the gas-phase reaction Si(CH3)2(N(CH3)2)2 + Si(NH2)(OSiH3)3 → Si(CH3)2(N(CH3)2)(NHSi(OSiH3)3) + HN(CH3)2 (second reactant: a molecular model of an amino group on oxide; surface modeled: silicon oxynitride) was studied in transition-state theory with Eckart tunneling on ωB97M-V//ωB97X-D3(BJ) (remark: not checked against measurements), where its log10 of the rate constant in cm³ molecule⁻¹ s⁻¹ (100 °C, high-pressure limit) equals -32.9, its log10 of the rate constant in cm³ molecule⁻¹ s⁻¹ (200 °C, high-pressure limit) equals -29.8, its log10 of the rate constant in cm³ molecule⁻¹ s⁻¹ (300 °C, high-pressure limit) equals -27.8 and its log10 of the rate constant in cm³ molecule⁻¹ s⁻¹ (400 °C, high-pressure limit) equals -26.3. An O atom (bonded to 3 In; 3.05 Å from the defect) at an O vacancy holding one H (charge +1; as H on metal; the missing O was bonded to 3 In; nearest metals In at 2.0 Å, In at 2.2 Å, In at 2.5 Å, In at 3.2 Å and In at 3.7 Å) in In$_{2}$O$_{3}$ (amorphous) was studied in HSE06 on r2SCAN geometries (remark: such values missed their lab check; a learned potential made the glass), where its quadrupole coupling C_Q of ¹⁷O equals 6.37 MHz. Within a mean-field microkinetic model on rev-vdW-DF2 (worse than guessing on published processes), thermal ALD of NiSi on Ni/Si-terminated NiSi(111) from Ni(iPr-amd)2, then SiH4, then H2 (doses: 10 Pa for 2 s then 100 Pa for 10 s then 100 Pa for 10 s, with 5 s purges, iPr-amd: N,N'-diisopropylacetamidinate) (remark: this model missed its lab check; growth from the precursor alone may be false; the precursor already loosens a ligand as it lands; the model has no sink for the precursor's carbon, so any that stays limits growth; no growth of NiSi, with solid SiC favoured; that may be false, as this functional puts deposition too far uphill; not yet steady) is found to have a net Ni growth per cycle (100 °C) of 0.0070 atoms/nm² and a net Si growth per cycle (100 °C) of 0.015 atoms/nm². A Si atom (in C3H9Si; bonded to 3 C, and to O of the surface) of reacted SiMe3(OMe) (split into C3H9Si (on O) and CH3O (on Hf)) on hydroxylated monoclinic HfO$_{2}$(-111) surface (2.3 terminal OH/nm², 2.3 bridging OH/nm²) (coverage 0.76 per nm²) was studied in HSE06 ΔSCF on r2SCAN+rVV10 geometries (remark: its lab check passed, but had no case like this; other products may be lower), where its core-level Si 2p3/2 binding energy (from the vacuum level of the adsorbate-free surface, calibrated to one measured line) equals 106.24 eV. An O atom (bonded to 2 In and 1 Ga at 1.84 to 2.04 Å) in a-InGaZnO$_{4}$ model prepared by cooling at 3 K/ps (defect-free, quenched sample 1) was studied in r²SCAN (remark: such values missed their lab check; a learned potential made the glass), where its quadrupole coupling C_Q of ¹⁷O equals 5.19 MHz and its field-gradient asymmetry η equals 0.30. Within HSE, the Au$_{\mathrm{Si}}$-F$_{\mathrm{i}}$ complex in Si (charge -1, spin 1/2, about Cs symmetry, nucleus: Si with 4 Si at 2.36 Å, 3.8 Å from the atom with the most spin, mean of 2 alike) (remark: sensitive to the k-mesh) is found to have a net spin on the atom (in its Voronoi cell) of 0.020 electrons, a net s spin on the atom (in its PAW sphere) of 0.002 electrons, a net p spin on the atom (in its PAW sphere) of 0.006 electrons and a net d spin on the atom (in its PAW sphere) of 0.001 electrons. Within HSE, Hf on Si's site in zinc-blende GeSi (F-43m) (ordered model, neutral) (remark: from a small supercell, whose images affect the defect strongly) is found to have an on-site force constant of Hf (in any direction) of 13.1 eV/Å². Within RPBE//r2SCAN+rVV10, the reaction Hf(acac)3* + F* → HfF(acac)3(g) at the added Hf atom (originally bonded to 6 F) on (100) HfF$_{4}$ with one additional HfF$_{4}$ unit (1.52 nm² cell) (remark: not checked against measurements; a state may be metastable; crowded by its periodic images) is found to have a desorption energy of the etch product of -0.24 eV. Within rev-vdW-DF2//r2SCAN+rVV10, methoxo(methyl)bis(methylcyclopentadienyl)hafnium adsorbed on a full inhibitor layer of butylphosphonic acid (bound by BuPO3H2 → PC4H10O3* + ½ H2; 5.4 per nm²), less one molecule per cell, on bare Cu(111) surface (1.48 nm² cell) (remark: not checked against measurements; the reference layer relaxed to a lower form) is found to have a molecular adsorption energy (negative if bound) of -0.53 eV. Within transition-state theory on HSE06-D3(BJ)//r2SCAN+rVV10, (cyclopentadienyl)tris(dimethylamido)hafnium adsorbed on a full inhibitor layer of butylamine (bound by BuNH2 → C4H11N*; 1.7 per nm²) on amorphous Si$_{3}$N$_{4}$, surface groups: 4.3 NH$_{2}$/nm² + 4.3 NH/nm² (1.16 nm² cell, gas at 10 Pa) (remark: not checked against measurements; one patch of a glass that a learned potential made; the slab has a lower form; with estimated vibrations) is found to have a log10 of the equilibrium fractional coverage by the intact molecule, ignoring reactions (250 °C) of -5.6. Within GGA-PBEsol, Sb-substituted GaN in the zinc blende structure, with a Sb cation site fraction of 25% (stress-free, one quasi-random Ga36Sb12N48 cell) (remark: not checked against measurements) is found to have a lattice constant a of 4.663 Å. Within ωB97M-V without VV10//ωB97X-D3(BJ), gaseous MoO2Cl2(SMe2) (name: dichloro(dimethyl sulfide)dioxomolybdenum) is found to have a dipole moment of 5.80 D. Within r2SCAN-D4//ωB97X-D3(BJ), the reaction W(CO)(NH$_{3}$)(g) → W(NH$_{3}$)(g) + CO(g) (remark: not checked against measurements) is found to have a bond dissociation energy at 0 K of 1.91 eV. the aqueous cleavage of the Si-N bond of SiF3-N(SiH3)2 (a cluster model of silicon nitride) by HO2⁻ (keeping its O-O bond) (3 further explicit waters, etchant at 1 mol/L, associative path) was studied in PBE0-D3(BJ)/SMD//B3LYP-D4 (remark: this method missed its lab check), where its Gibbs energy of the reactant complex relative to the separated reactants (25 °C) equals 26.2 kJ/mol, its Gibbs energy of the first intermediate relative to the separated reactants (adduct, 25 °C) equals -53.1 kJ/mol, its Gibbs energy of the second transition state relative to the separated reactants (Si-O forms, 25 °C) equals -16.5 kJ/mol, its Gibbs energy of the second intermediate relative to the separated reactants (adduct, 25 °C) equals -20.7 kJ/mol, its Gibbs energy of the third transition state relative to the separated reactants (4 H transfers, 25 °C) equals 5.1 kJ/mol and its Gibbs energy of the third intermediate relative to the separated reactants (adduct, 25 °C) equals -38.4 kJ/mol. Within ωB97M-V//ωB97X-D3(BJ), the gas-phase dissociative ionization e⁻ + SiF4(thf) → SiF4 + THF⁺ + 2 e⁻ (thf: tetrahydrofuran) (remark: not checked against measurements) is found to have a thermochemical threshold energy at 0 K of 9.50 eV. The F$_{\mathrm{O}}$-Va$_{\mathrm{Ga}}$ complex in beta-Ga$_{2}$O$_{3}$ (charge 0, spin 1, on the Ga site with 4 O at a mean 1.84 Å and the O site with 3 Ga at a mean 1.91 Å, about C1 symmetry, nucleus: F with 2 Ga at 1.95 to 1.97 Å, part of the defect, 6.33 Å from the atom with the most spin) was studied in r2SCAN on HSE06 geometries, where its net spin on the atom (in its Voronoi cell) equals 0.001 electrons.